Crystal & Case & Method & Remark & Result \\
\hline
gallium nitride (GaN) & Rh_i, charge -1, atom: N with 3 Ga at 1.85 to 1.95 Å and 1 Rh at 2.08 Å, 2.1 Å from the defect & HSE06 ΔSCF on r2SCAN geometries & such values missed their lab check & core-level N 1s binding-energy shift (relative to the perfect crystal) -1.47 eV \\
hydroxylated wurtzite ZnO(10-10), with 3.0 terminal OH, 3.0 bridging OH and 3.0 H2O per nm² & N atom (in C4H13N2Si; bonded to 2 C and Si; accepting an H bond from O) of the adsorbed product of the step O-H* + SiH(NMe2)3 → O-SiH(NMe2)2* + HNMe2, coverage 0.75 per nm² & PBEsol ΔSCF on r2SCAN+rVV10 geometries & not checked against measurements; the product may have lower forms & core-level N 1s binding-energy shift (relative to N bonded to 2 C and Si in gaseous SiH(NMe2)3) -0.23 eV \\
hydroxylated monoclinic ZrO2 (-111) facet with 4.5 μ-OH groups per nm² & N atom (bonded to 2 C and Ta; one of 5 alike) of intact adsorbed Ta(NMe2)5, θ = 0.75 nm⁻² & r2SCAN ΔSCF on r2SCAN+rVV10 geometries & not checked against measurements; at best metastable, as a reacted form is lower; a bond of the surface opens & core-level N 1s binding-energy shift (relative to N bonded to 2 C and Ta in gaseous Ta(NMe2)5, a mean over 5 such atoms) -1.22 eV; initial-state part of the N 1s shift (relative to N bonded to 2 C and Ta in gaseous Ta(NMe2)5, a mean over 5 such atoms) -0.33 eV; final-state (screening) part of the N 1s shift (relative to N bonded to 2 C and Ta in gaseous Ta(NMe2)5, a mean over 5 such atoms) -0.89 eV \\
HfO2(001) (monoclinic, clean surface) & N atom (bonded to 2 C and Si) of intact adsorbed SiMe2(NMe2)2, θ = 0.95 nm⁻² & HSE06 ΔSCF on r2SCAN+rVV10 geometries & not checked against measurements; the surface is metastable, as it has a lower form; a bond of the surface opens & core-level N 1s binding-energy shift (relative to N bonded to 2 C and Si in gaseous SiMe2(NMe2)2) 0.45 eV \\
(0001) face of hexagonal-phase La2O3 after hydroxylation, with OH at an areal density of 10.0 nm⁻² & N atom (in C9H24N3Zr; bonded to 2 C and Zr; accepting an H bond from O; one of 3 alike) of the adsorbed product of the step O-H* + Zr(NEtMe)4 → O-Zr(NEtMe)3* + HNEtMe, θ = 0.83 nm⁻² & r2SCAN ΔSCF on r2SCAN+rVV10 geometries & not checked against measurements; one of several forms of this termination; the surface is metastable, as it has a lower form; the product may have lower forms; a little less sure, as it converged slowly & core-level N 1s binding-energy shift (relative to N bonded to 2 C and Zr in gaseous Zr(NEtMe)4) -1.51 eV; final-state (screening) part of the N 1s shift (relative to N bonded to 2 C and Zr in gaseous Zr(NEtMe)4) -0.75 eV \\
distorted form of the adsorbate-free c-TaN(100) surface & N atom (bonded to 3 C, and to Ta of the surface) of intact adsorbed NMe3, θ = 0.65 nm⁻² & PBEsol ΔSCF on r2SCAN+rVV10 geometries & not checked against measurements; the thin slab distorts; the surface is metastable, as it has a lower form; the slab is probably too thin, so it may be 0.4 eV off; the hole is probably overscreened in this small cell & core-level N 1s binding-energy shift (relative to N bonded to 3 C in gaseous NMe3, after adding the adsorbate-free surface's work function) 0.04 eV \\
bare α-Al2O3(1-102) & N atom (bonded to 2 H and C, and to Al of the surface; donating an H bond to O) of intact adsorbed aniline, coverage 0.82 per nm² & PBEsol ΔSCF on r2SCAN+rVV10 geometries & not checked against measurements & core-level N 1s binding-energy shift (relative to N bonded to 2 H and C in gaseous aniline) 0.50 eV \\
Al0.25Ga0.75N grown pseudomorphically on GaN(0001) & N atom (bonded to 4 Ga at 1.93 to 1.97 Å; 3.2 Å from the defect's centre; 3.6 Å into the GaN from the interface at the N face (000-1) of GaN) at an N vacancy (charge +1; 3.6 Å into the GaN from the interface at the N face (000-1) of GaN) in a stack & PBEsol ΔSCF on HSE06 geometries & atoms' shifts narrowly missed their lab check; one small model of the interface; the alloy is an ordered stand-in & core-level N 1s binding-energy shift (relative to the mean line inside the GaN without the defect) 0.34 eV; initial-state part of the N 1s shift (relative to the mean line inside the GaN without the defect) 0.43 eV; final-state (screening) part of the N 1s shift (relative to the mean line inside the GaN without the defect) -0.09 eV \\